Relaxed structures from a DFT study of Au on Al's site at the Al core of the 30° Shockley partial in AlSb (F-43m)

They can include metastable forms and reference structures, such as a clean host or a free molecule. Learned potentials proposed many of the starting structures, and made any amorphous part.

The host alone in the perfect supercell (288 Al and 288 Sb atoms), relaxed in r2SCAN:
576
Lattice="22.7057 -21.4071 0 22.7057 21.4071 0 0 0 17.4789" pbc="T T T"
Sb 22.706 -18.731 0
Al 25.229 -17.839 0
Sb 17.66 -15.163 0
Sb 25.229 -15.163 0
Al 20.183 -14.271 0
Al 27.751 -14.271 0
Sb 12.614 -11.596 0
Sb 20.183 -11.596 0
Sb 27.751 -11.596 0
Al 15.137 -10.704 0
Al 22.706 -10.704 0
Al 30.274 -10.704 0
Sb 15.137 -8.028 0
Sb 22.706 -8.028 0
Sb 30.274 -8.028 0
Al 10.091 -7.136 0
Al 17.66 -7.136 0
Al 25.229 -7.136 0
Al 32.797 -7.136 0
Sb 10.091 -4.46 0
Sb 17.66 -4.46 0
Sb 25.229 -4.46 0
Sb 32.797 -4.46 0
Sb 40.366 -4.46 0
Al 5.046 -3.568 0
Al 12.614 -3.568 0
Al 20.183 -3.568 0
Al 27.751 -3.568 0
Al 35.32 -3.568 0
Sb 5.046 -0.892 0
Sb 12.614 -0.892 0
Sb 20.183 -0.892 0
Sb 27.751 -0.892 0
Sb 35.32 -0.892 0
Sb 42.889 -0.892 0
Al 0 0 0
Al 7.569 0 0
Al 15.137 0 0
Al 22.706 0 0
Al 30.274 0 0
Al 37.843 0 0
Sb 7.569 2.676 0
Sb 15.137 2.676 0
Sb 22.706 2.676 0
Sb 30.274 2.676 0
Sb 37.843 2.676 0
Al 10.091 3.568 0
Al 17.66 3.568 0
Al 25.229 3.568 0
Al 32.797 3.568 0
Al 40.366 3.568 0
Sb 10.091 6.244 0
Sb 17.66 6.244 0
Sb 25.229 6.244 0
Sb 32.797 6.244 0
Al 12.614 7.136 0
Al 20.183 7.136 0
Al 27.751 7.136 0
Al 35.32 7.136 0
Sb 12.614 9.812 0
Sb 20.183 9.812 0
Sb 27.751 9.812 0
Al 15.137 10.704 0
Al 22.706 10.704 0
Al 30.274 10.704 0
Sb 15.137 13.379 0
Sb 22.706 13.379 0
Sb 30.274 13.379 0
Al 17.66 14.271 0
Al 25.229 14.271 0
Sb 25.229 16.947 0
Al 20.183 17.839 0
Al 21.444 -17.839 2.185
Sb 21.444 -15.163 2.185
Sb 29.013 -15.163 2.185
Al 16.399 -14.271 2.185
Al 23.967 -14.271 2.185
Sb 16.399 -11.596 2.185
Sb 23.967 -11.595 2.185
Sb 31.536 -11.596 2.185
Al 11.353 -10.704 2.185
Al 18.921 -10.704 2.185
Al 26.49 -10.704 2.185
Sb 11.353 -8.028 2.185
Sb 18.921 -8.028 2.185
Sb 26.49 -8.028 2.185
Sb 34.059 -8.028 2.185
Al 13.876 -7.136 2.185
Al 21.444 -7.136 2.185
Al 29.013 -7.136 2.185
Al 36.581 -7.136 2.185
Sb 6.307 -4.46 2.185
Sb 13.876 -4.46 2.185
Sb 21.444 -4.46 2.185
Sb 29.013 -4.46 2.185
Sb 36.581 -4.46 2.185
Al 8.83 -3.568 2.185
Al 16.399 -3.568 2.185
Al 23.967 -3.568 2.185
Al 31.536 -3.568 2.185
Al 39.104 -3.568 2.185
Sb 1.261 -0.892 2.185
Sb 8.83 -0.892 2.185
Sb 16.399 -0.892 2.185
Sb 23.967 -0.892 2.185
Sb 31.536 -0.892 2.185
Sb 39.104 -0.892 2.185
Al 3.784 0 2.185
Al 11.353 0 2.185
Al 18.921 0 2.185
Al 26.49 0 2.185
Al 34.059 0 2.185
Al 41.627 0 2.185
Sb 3.784 2.676 2.185
Sb 11.353 2.676 2.185
Sb 18.921 2.676 2.185
Sb 26.49 2.676 2.185
Sb 34.059 2.676 2.185
Sb 41.627 2.676 2.185
Al 6.307 3.568 2.185
Al 13.876 3.568 2.185
Al 21.444 3.568 2.185
Al 29.013 3.568 2.185
Al 36.581 3.568 2.185
Sb 13.876 6.244 2.185
Sb 21.444 6.244 2.185
Sb 29.013 6.244 2.185
Sb 36.581 6.244 2.185
Al 8.83 7.136 2.185
Al 16.399 7.136 2.185
Al 23.967 7.136 2.185
Al 31.536 7.136 2.185
Sb 16.399 9.812 2.185
Sb 23.967 9.812 2.185
Sb 31.536 9.812 2.185
Al 11.353 10.704 2.185
Al 18.921 10.704 2.185
Al 26.49 10.704 2.185
Sb 18.921 13.379 2.185
Sb 26.49 13.379 2.185
Al 21.444 14.271 2.185
Al 29.013 14.271 2.185
Sb 21.444 16.947 2.185
Al 23.967 17.839 2.185
Sb 22.706 -18.731 4.37
Al 25.229 -17.839 4.37
Sb 17.66 -15.163 4.37
Sb 25.229 -15.163 4.37
Al 20.183 -14.271 4.37
Al 27.751 -14.271 4.37
Sb 12.614 -11.596 4.37
Sb 20.183 -11.596 4.37
Sb 27.751 -11.596 4.37
Al 15.137 -10.704 4.37
Al 22.706 -10.704 4.37
Al 30.274 -10.704 4.37
Sb 15.137 -8.028 4.37
Sb 22.706 -8.028 4.37
Sb 30.274 -8.028 4.37
Al 10.091 -7.136 4.37
Al 17.66 -7.136 4.37
Al 25.229 -7.136 4.37
Al 32.797 -7.136 4.37
Sb 10.091 -4.46 4.37
Sb 17.66 -4.46 4.37
Sb 25.229 -4.46 4.37
Sb 32.797 -4.46 4.37
Sb 40.366 -4.46 4.37
Al 5.046 -3.568 4.37
Al 12.614 -3.568 4.37
Al 20.183 -3.568 4.37
Al 27.751 -3.568 4.37
Al 35.32 -3.568 4.37
Sb 5.046 -0.892 4.37
Sb 12.614 -0.892 4.37
Sb 20.183 -0.892 4.37
Sb 27.751 -0.892 4.37
Sb 35.32 -0.892 4.37
Sb 42.889 -0.892 4.37
Al 0 0 4.37
Al 7.569 0 4.37
Al 15.137 0 4.37
Al 22.706 0 4.37
Al 30.274 0 4.37
Al 37.843 0 4.37
Sb 7.569 2.676 4.37
Sb 15.137 2.676 4.37
Sb 22.706 2.676 4.37
Sb 30.274 2.676 4.37
Sb 37.843 2.676 4.37
Al 10.091 3.568 4.37
Al 17.66 3.568 4.37
Al 25.229 3.568 4.37
Al 32.797 3.568 4.37
Al 40.366 3.568 4.37
Sb 10.091 6.244 4.37
Sb 17.66 6.244 4.37
Sb 25.229 6.244 4.37
Sb 32.797 6.244 4.37
Al 12.614 7.136 4.37
Al 20.183 7.136 4.37
Al 27.751 7.136 4.37
Al 35.32 7.136 4.37
Sb 12.614 9.812 4.37
Sb 20.183 9.812 4.37
Sb 27.751 9.812 4.37
Al 15.137 10.704 4.37
Al 22.706 10.704 4.37
Al 30.274 10.704 4.37
Sb 15.137 13.379 4.37
Sb 22.706 13.379 4.37
Sb 30.274 13.379 4.37
Al 17.66 14.271 4.37
Al 25.229 14.271 4.37
Sb 25.229 16.947 4.37
Al 20.183 17.839 4.37
Al 21.444 -17.839 6.555
Sb 21.444 -15.163 6.555
Sb 29.013 -15.163 6.555
Al 16.399 -14.271 6.555
Al 23.967 -14.271 6.555
Sb 16.399 -11.596 6.555
Sb 23.967 -11.595 6.555
Sb 31.536 -11.596 6.555
Al 11.353 -10.704 6.555
Al 18.921 -10.704 6.555
Al 26.49 -10.704 6.555
Sb 11.353 -8.028 6.555
Sb 18.921 -8.028 6.555
Sb 26.49 -8.028 6.555
Sb 34.059 -8.028 6.555
Al 13.876 -7.136 6.555
Al 21.444 -7.136 6.555
Al 29.013 -7.136 6.555
Al 36.581 -7.136 6.555
Sb 6.307 -4.46 6.555
Sb 13.876 -4.46 6.555
Sb 21.444 -4.46 6.555
Sb 29.013 -4.46 6.555
Sb 36.581 -4.46 6.555
Al 8.83 -3.568 6.555
Al 16.399 -3.568 6.555
Al 23.967 -3.568 6.555
Al 31.536 -3.568 6.555
Al 39.104 -3.568 6.555
Sb 1.261 -0.892 6.555
Sb 8.83 -0.892 6.555
Sb 16.399 -0.892 6.555
Sb 23.967 -0.892 6.555
Sb 31.536 -0.892 6.555
Sb 39.104 -0.892 6.555
Al 3.784 0 6.555
Al 11.353 0 6.555
Al 18.921 0 6.555
Al 26.49 0 6.555
Al 34.059 0 6.555
Al 41.627 0 6.555
Sb 3.784 2.676 6.555
Sb 11.353 2.676 6.555
Sb 18.921 2.676 6.555
Sb 26.49 2.676 6.555
Sb 34.059 2.676 6.555
Sb 41.627 2.676 6.555
Al 6.307 3.568 6.555
Al 13.876 3.568 6.555
Al 21.444 3.568 6.555
Al 29.013 3.568 6.555
Al 36.581 3.568 6.555
Sb 13.876 6.244 6.555
Sb 21.444 6.244 6.555
Sb 29.013 6.244 6.555
Sb 36.581 6.244 6.555
Al 8.83 7.136 6.555
Al 16.399 7.136 6.555
Al 23.967 7.136 6.555
Al 31.536 7.136 6.555
Sb 16.399 9.812 6.555
Sb 23.967 9.812 6.555
Sb 31.536 9.812 6.555
Al 11.353 10.704 6.555
Al 18.921 10.704 6.555
Al 26.49 10.704 6.555
Sb 18.921 13.379 6.555
Sb 26.49 13.379 6.555
Al 21.444 14.271 6.555
Al 29.013 14.271 6.555
Sb 21.444 16.947 6.555
Al 23.967 17.839 6.555
Sb 22.706 -18.731 8.739
Al 25.229 -17.839 8.739
Sb 17.66 -15.163 8.739
Sb 25.229 -15.163 8.739
Al 20.183 -14.271 8.739
Al 27.751 -14.271 8.739
Sb 12.614 -11.596 8.739
Sb 20.183 -11.596 8.739
Sb 27.751 -11.596 8.739
Al 15.137 -10.704 8.739
Al 22.706 -10.704 8.739
Al 30.274 -10.704 8.739
Sb 15.137 -8.028 8.739
Sb 22.706 -8.028 8.739
Sb 30.274 -8.028 8.739
Al 10.091 -7.136 8.739
Al 17.66 -7.136 8.739
Al 25.229 -7.136 8.739
Al 32.797 -7.136 8.739
Sb 10.091 -4.46 8.739
Sb 17.66 -4.46 8.739
Sb 25.229 -4.46 8.739
Sb 32.797 -4.46 8.739
Sb 40.366 -4.46 8.739
Al 5.046 -3.568 8.739
Al 12.614 -3.568 8.739
Al 20.183 -3.568 8.739
Al 27.751 -3.568 8.739
Al 35.32 -3.568 8.739
Sb 5.046 -0.892 8.739
Sb 12.614 -0.892 8.739
Sb 20.183 -0.892 8.739
Sb 27.751 -0.892 8.739
Sb 35.32 -0.892 8.739
Sb 42.889 -0.892 8.739
Al 0 0 8.739
Al 7.569 0 8.739
Al 15.137 0 8.739
Al 22.706 0 8.739
Al 30.274 0 8.739
Al 37.843 0 8.739
Sb 7.569 2.676 8.739
Sb 15.137 2.676 8.739
Sb 22.706 2.676 8.739
Sb 30.274 2.676 8.739
Sb 37.843 2.676 8.739
Al 10.091 3.568 8.739
Al 17.66 3.568 8.739
Al 25.229 3.568 8.739
Al 32.797 3.568 8.739
Al 40.366 3.568 8.739
Sb 10.091 6.244 8.739
Sb 17.66 6.244 8.739
Sb 25.229 6.244 8.739
Sb 32.797 6.244 8.739
Al 12.614 7.136 8.739
Al 20.183 7.136 8.739
Al 27.751 7.136 8.739
Al 35.32 7.136 8.739
Sb 12.614 9.812 8.739
Sb 20.183 9.812 8.739
Sb 27.751 9.812 8.739
Al 15.137 10.704 8.739
Al 22.706 10.704 8.739
Al 30.274 10.704 8.739
Sb 15.137 13.379 8.739
Sb 22.706 13.379 8.739
Sb 30.274 13.379 8.739
Al 17.66 14.271 8.739
Al 25.229 14.271 8.739
Sb 25.229 16.947 8.739
Al 20.183 17.839 8.739
Al 21.444 -17.839 10.924
Sb 21.444 -15.163 10.924
Sb 29.013 -15.163 10.924
Al 16.399 -14.271 10.924
Al 23.967 -14.271 10.924
Sb 16.399 -11.596 10.924
Sb 23.967 -11.595 10.924
Sb 31.536 -11.596 10.924
Al 11.353 -10.704 10.924
Al 18.921 -10.704 10.924
Al 26.49 -10.704 10.924
Sb 11.353 -8.028 10.924
Sb 18.921 -8.028 10.924
Sb 26.49 -8.028 10.924
Sb 34.059 -8.028 10.924
Al 13.876 -7.136 10.924
Al 21.444 -7.136 10.924
Al 29.013 -7.136 10.924
Al 36.581 -7.136 10.924
Sb 6.307 -4.46 10.924
Sb 13.876 -4.46 10.924
Sb 21.444 -4.46 10.924
Sb 29.013 -4.46 10.924
Sb 36.581 -4.46 10.924
Al 8.83 -3.568 10.924
Al 16.399 -3.568 10.924
Al 23.967 -3.568 10.924
Al 31.536 -3.568 10.924
Al 39.104 -3.568 10.924
Sb 1.261 -0.892 10.924
Sb 8.83 -0.892 10.924
Sb 16.399 -0.892 10.924
Sb 23.967 -0.892 10.924
Sb 31.536 -0.892 10.924
Sb 39.104 -0.892 10.924
Al 3.784 0 10.924
Al 11.353 0 10.924
Al 18.921 0 10.924
Al 26.49 0 10.924
Al 34.059 0 10.924
Al 41.627 0 10.924
Sb 3.784 2.676 10.924
Sb 11.353 2.676 10.924
Sb 18.921 2.676 10.924
Sb 26.49 2.676 10.924
Sb 34.059 2.676 10.924
Sb 41.627 2.676 10.924
Al 6.307 3.568 10.924
Al 13.876 3.568 10.924
Al 21.444 3.568 10.924
Al 29.013 3.568 10.924
Al 36.581 3.568 10.924
Sb 13.876 6.244 10.924
Sb 21.444 6.244 10.924
Sb 29.013 6.244 10.924
Sb 36.581 6.244 10.924
Al 8.83 7.136 10.924
Al 16.399 7.136 10.924
Al 23.967 7.136 10.924
Al 31.536 7.136 10.924
Sb 16.399 9.812 10.924
Sb 23.967 9.812 10.924
Sb 31.536 9.812 10.924
Al 11.353 10.704 10.924
Al 18.921 10.704 10.924
Al 26.49 10.704 10.924
Sb 18.921 13.379 10.924
Sb 26.49 13.379 10.924
Al 21.444 14.271 10.924
Al 29.013 14.271 10.924
Sb 21.444 16.947 10.924
Al 23.967 17.839 10.924
Sb 22.706 -18.731 13.109
Al 25.229 -17.839 13.109
Sb 17.66 -15.163 13.109
Sb 25.229 -15.163 13.109
Al 20.183 -14.271 13.109
Al 27.751 -14.271 13.109
Sb 12.614 -11.596 13.109
Sb 20.183 -11.596 13.109
Sb 27.751 -11.596 13.109
Al 15.137 -10.704 13.109
Al 22.706 -10.704 13.109
Al 30.274 -10.704 13.109
Sb 15.137 -8.028 13.109
Sb 22.706 -8.028 13.109
Sb 30.274 -8.028 13.109
Al 10.091 -7.136 13.109
Al 17.66 -7.136 13.109
Al 25.229 -7.136 13.109
Al 32.797 -7.136 13.109
Sb 10.091 -4.46 13.109
Sb 17.66 -4.46 13.109
Sb 25.229 -4.46 13.109
Sb 32.797 -4.46 13.109
Sb 40.366 -4.46 13.109
Al 5.046 -3.568 13.109
Al 12.614 -3.568 13.109
Al 20.183 -3.568 13.109
Al 27.751 -3.568 13.109
Al 35.32 -3.568 13.109
Sb 5.046 -0.892 13.109
Sb 12.614 -0.892 13.109
Sb 20.183 -0.892 13.109
Sb 27.751 -0.892 13.109
Sb 35.32 -0.892 13.109
Sb 42.889 -0.892 13.109
Al 0 0 13.109
Al 7.569 0 13.109
Al 15.137 0 13.109
Al 22.706 0 13.109
Al 30.274 0 13.109
Al 37.843 0 13.109
Sb 7.569 2.676 13.109
Sb 15.137 2.676 13.109
Sb 22.706 2.676 13.109
Sb 30.274 2.676 13.109
Sb 37.843 2.676 13.109
Al 10.091 3.568 13.109
Al 17.66 3.568 13.109
Al 25.229 3.568 13.109
Al 32.797 3.568 13.109
Al 40.366 3.568 13.109
Sb 10.091 6.244 13.109
Sb 17.66 6.244 13.109
Sb 25.229 6.244 13.109
Sb 32.797 6.244 13.109
Al 12.614 7.136 13.109
Al 20.183 7.136 13.109
Al 27.751 7.136 13.109
Al 35.32 7.136 13.109
Sb 12.614 9.812 13.109
Sb 20.183 9.812 13.109
Sb 27.751 9.812 13.109
Al 15.137 10.704 13.109
Al 22.706 10.704 13.109
Al 30.274 10.704 13.109
Sb 15.137 13.379 13.109
Sb 22.706 13.379 13.109
Sb 30.274 13.379 13.109
Al 17.66 14.271 13.109
Al 25.229 14.271 13.109
Sb 25.229 16.947 13.109
Al 20.183 17.839 13.109
Al 21.444 -17.839 15.294
Sb 21.444 -15.163 15.294
Sb 29.013 -15.163 15.294
Al 16.399 -14.271 15.294
Al 23.967 -14.271 15.294
Sb 16.399 -11.596 15.294
Sb 23.967 -11.595 15.294
Sb 31.536 -11.596 15.294
Al 11.353 -10.704 15.294
Al 18.921 -10.704 15.294
Al 26.49 -10.704 15.294
Sb 11.353 -8.028 15.294
Sb 18.921 -8.028 15.294
Sb 26.49 -8.028 15.294
Sb 34.059 -8.028 15.294
Al 13.876 -7.136 15.294
Al 21.444 -7.136 15.294
Al 29.013 -7.136 15.294
Al 36.581 -7.136 15.294
Sb 6.307 -4.46 15.294
Sb 13.876 -4.46 15.294
Sb 21.444 -4.46 15.294
Sb 29.013 -4.46 15.294
Sb 36.581 -4.46 15.294
Al 8.83 -3.568 15.294
Al 16.399 -3.568 15.294
Al 23.967 -3.568 15.294
Al 31.536 -3.568 15.294
Al 39.104 -3.568 15.294
Sb 1.261 -0.892 15.294
Sb 8.83 -0.892 15.294
Sb 16.399 -0.892 15.294
Sb 23.967 -0.892 15.294
Sb 31.536 -0.892 15.294
Sb 39.104 -0.892 15.294
Al 3.784 0 15.294
Al 11.353 0 15.294
Al 18.921 0 15.294
Al 26.49 0 15.294
Al 34.059 0 15.294
Al 41.627 0 15.294
Sb 3.784 2.676 15.294
Sb 11.353 2.676 15.294
Sb 18.921 2.676 15.294
Sb 26.49 2.676 15.294
Sb 34.059 2.676 15.294
Sb 41.627 2.676 15.294
Al 6.307 3.568 15.294
Al 13.876 3.568 15.294
Al 21.444 3.568 15.294
Al 29.013 3.568 15.294
Al 36.581 3.568 15.294
Sb 13.876 6.244 15.294
Sb 21.444 6.244 15.294
Sb 29.013 6.244 15.294
Sb 36.581 6.244 15.294
Al 8.83 7.136 15.294
Al 16.399 7.136 15.294
Al 23.967 7.136 15.294
Al 31.536 7.136 15.294
Sb 16.399 9.812 15.294
Sb 23.967 9.812 15.294
Sb 31.536 9.812 15.294
Al 11.353 10.704 15.294
Al 18.921 10.704 15.294
Al 26.49 10.704 15.294
Sb 18.921 13.379 15.294
Sb 26.49 13.379 15.294
Al 21.444 14.271 15.294
Al 29.013 14.271 15.294
Sb 21.444 16.947 15.294
Al 23.967 17.839 15.294
